Computed values

PET-OMat-S (machine-learned potential) predicts that a neutral Cu interstitial in ordered Ge0.5Si0.5C (R3m) (28-atom cell, from the pure elements) has an E_f of 3.97 eV. DFT-r2SCAN predicts that the (100) face of PdNiGeSi (Pmn2_1) (5.1 Å film) has a calculated E_gap of 0.00 eV. PET-MAD-S 1.6 (machine-learned potential) predicts that Ga5As4Sb (Cm) has a compression modulus of 60 GPa. DFT-PBE predicts that the (101) face of cadmium indium selenide (CdIn2Se4) (I-42m) (5.2 Å film) has a conduction band minimum below the vacuum level of 4.64 eV.